crystal, symmetry, case, functional, remark, result
CuMg2GaS4, I-42m, Zn substituting for Ga, r²SCAN with HSE06 band edges, further charges may be stable, charge-state transition level (1-/0) referenced to the VBM 0.71 eV; charge-state transition level (1-/0) under the CBM 2.25 eV
sodium bismuthide (Na3Bi), P-3c1, "Na vacancy defect, 12g site at (0.02, 0.35, 0.42)", r²SCAN+rVV10 with HSE06 band edges, -, charge-state transition level (1-/0) referenced to the VBM 0.07 eV; charge-state transition level (1-/0) under the CBM 0.16 eV
tetragonal zirconia, -, Mo substituting for Zr, hybrid DFT (HSE06), -, charge-state transition level (1+/2+) referenced to the VBM 2.73 eV; charge-state transition level (1+/2+) under the CBM 2.98 eV; charge-state transition level (0/1+) referenced to the VBM 3.01 eV; charge-state transition level (0/1+) under the CBM 2.70 eV; charge-state transition level (1-/0) referenced to the VBM 4.87 eV; charge-state transition level (1-/0) under the CBM 0.85 eV
CuAlTeSe, Cc, Fe on Cu's site, DD-RSH-CAM, -, charge-state transition level (0/1+) referenced to the VBM 2.48 eV; charge-state transition level (0/1+) under the CBM 0.23 eV
rhombohedral aluminum fluoride, -, O substituting for F, DD-RSH-CAM, -, charge-state transition level (0/1+) referenced to the VBM 5.41 eV; charge-state transition level (0/1+) under the CBM 10.22 eV; charge-state transition level (1-/0) referenced to the VBM 9.00 eV; charge-state transition level (1-/0) under the CBM 6.63 eV
cubic barium zirconate, Pm-3m, Dy substituting for Ba, r²SCAN with HSE06 band edges, further charges may be stable; 4f levels left out, charge-state transition level (0/1+) referenced to the VBM 4.69 eV; charge-state transition level (0/1+) under the CBM 0.00 eV
Li2Mg2P3O9N, P213, "S substituting for O, 12b (0.01, 0.89, 0.21)", hybrid DFT (HSE06), -, charge-state transition level (0/1+) referenced to the VBM 1.54 eV; charge-state transition level (0/1+) under the CBM 5.91 eV
GeSiSe3, C2/m, interstitial H, DD-RSH-CAM, -, charge-state transition level (1-/1+) referenced to the VBM 1.13 eV; charge-state transition level (1-/1+) under the CBM 0.65 eV
orthorhombic dicalcium germanide, -, Li at an interstitial site, hybrid DFT (HSE06), -, charge-state transition level (0/1+) referenced to the VBM 0.74 eV; charge-state transition level (0/1+) under the CBM 0.00 eV
BaSnS3, Pnma, Sn vacancy, r²SCAN+rVV10 with HSE06 band edges, -, charge-state transition level (0/2+) referenced to the VBM 0.86 eV; charge-state transition level (0/2+) under the CBM 0.82 eV; charge-state transition level (2-/0) referenced to the VBM 1.49 eV; charge-state transition level (2-/0) under the CBM 0.20 eV
BaAgScSe3, P21/m, Ba on Sc's site, hybrid DFT (HSE06), -, charge-state transition level (1-/0) referenced to the VBM 0.03 eV; charge-state transition level (1-/0) under the CBM 1.39 eV
Sr6Al7O16F, I-42d, "Fe substituting for Al, Wyck. 16e, frac. coords [0.02, 0.73, 0.39]", hybrid DFT (HSE06), -, charge-state transition level (0/1+) referenced to the VBM 0.82 eV; charge-state transition level (0/1+) under the CBM 4.44 eV; charge-state transition level (1-/0) referenced to the VBM 4.40 eV; charge-state transition level (1-/0) under the CBM 0.86 eV
Sr2CaWO6, P21/c, Li substituting for Sr, DD-RSH-CAM, -, charge-state transition level (0/1+) referenced to the VBM 2.10 eV; charge-state transition level (0/1+) under the CBM 3.90 eV; charge-state transition level (1-/0) referenced to the VBM 2.16 eV; charge-state transition level (1-/0) under the CBM 3.84 eV
wurtzite ZnO, P63mc, Li on Zn's site next to S on O's site, PBE0, -, charge-state transition level (1-/1+) referenced to the VBM 1.31 eV
RuP3, P-1, "P vacancy, site 2i at 0.16 0.78 0.34", r²SCAN with HSE06 band edges, further charges may be stable, charge-state transition level (0/1+) referenced to the VBM 1.02 eV; charge-state transition level (0/1+) under the CBM 0.91 eV; charge-state transition level (1-/0) referenced to the VBM 1.26 eV; charge-state transition level (1-/0) under the CBM 0.66 eV; charge-state transition level (2-/1-) referenced to the VBM 1.62 eV; charge-state transition level (2-/1-) under the CBM 0.31 eV
Cd8Te7Se, F-43m, "Te on Cd's site, site 16e at 0.62 0.62 0.62", hybrid DFT (HSE06), further charges may be stable, charge-state transition level (1+/2+) referenced to the VBM 0.17 eV; charge-state transition level (1+/2+) under the CBM 1.23 eV; charge-state transition level (0/1+) referenced to the VBM 0.26 eV; charge-state transition level (0/1+) under the CBM 1.15 eV
zinc-blende InP, F-43m, Ga on P's site, DFT (r2SCAN), Ga_P(+1) can rearrange into a lower defect, charge-state transition level (1+/4+) referenced to the VBM -0.25 eV; charge-state transition level (0/1+) referenced to the VBM 0.27 eV
Ba2AgSi3, Fddd, "P on Si's site, site 16f at 0.12 0.47 0.12", r²SCAN with HSE06 band edges, -, charge-state transition level (0/1+) referenced to the VBM 0.16 eV; charge-state transition level (0/1+) under the CBM 0.01 eV
Ca4GeN4, P21/c, "N vacancy defect, Wyck. 4e, frac. coords [0.09, 0.75, 0.51]", hybrid DFT (HSE06), further charges may be stable, charge-state transition level (2+/3+) referenced to the VBM 0.48 eV; charge-state transition level (2+/3+) under the CBM 1.98 eV; charge-state transition level (1+/2+) referenced to the VBM 0.80 eV; charge-state transition level (1+/2+) under the CBM 1.66 eV; charge-state transition level (0/1+) referenced to the VBM 2.43 eV; charge-state transition level (0/1+) under the CBM 0.02 eV
lanthanum oxyorthosilicate (La2SiO5), P21/c, H at an interstitial site, DD-RSH-CAM, further charges may be stable, charge-state transition level (1-/1+) referenced to the VBM 5.04 eV; charge-state transition level (1-/1+) under the CBM 2.67 eV
CdZn2Te3, Cc, Te antisite on the Cd site, r²SCAN+rVV10 with HSE06 band edges, -, charge-state transition level (2-/1-) referenced to the VBM 1.50 eV; charge-state transition level (2-/1-) under the CBM 0.51 eV
wurtzite gallium nitride, P63mc, C substituting for Ga next to C substituting for Ga, hybrid DFT (HSE06), -, charge-state transition level (1-/0) referenced to the VBM 2.81 eV; charge-state transition level (1-/0) under the CBM 0.39 eV; charge-state transition level (2-/1-) referenced to the VBM 3.11 eV; charge-state transition level (2-/1-) under the CBM 0.09 eV
emplectite BiCuS2, -, Cu antisite on the Bi site, DD-RSH-CAM, further charges may be stable, charge-state transition level (2-/1-) referenced to the VBM 0.90 eV; charge-state transition level (2-/1-) under the CBM 0.58 eV
Si2N2O, Cmc21, O on N's site next to a vacancy of Si, hybrid DFT (HSE06), O_N–v_Si can rearrange into a lower defect, charge-state transition level (0/1+) referenced to the VBM 1.35 eV; charge-state transition level (0/1+) under the CBM 5.26 eV; charge-state transition level (1-/0) referenced to the VBM 1.99 eV; charge-state transition level (1-/0) under the CBM 4.62 eV; charge-state transition level (2-/1-) referenced to the VBM 3.13 eV; charge-state transition level (2-/1-) under the CBM 3.47 eV